r²SCAN run on L12 TaCo3 (Pm-3m), +2.4% biaxial strain in the (111) plane, other dimensions held finished: D(E) averaged from about 0.2 eV below to about 0.2 eV above EF = 0.741 states/eV per atom, Fermi-surface average of vF = 2.797 10⁵ m/s, ΔE vs. the undeformed cell = 26.25 meV per atom, mean biaxial stress (tension positive) = 14.06 GPa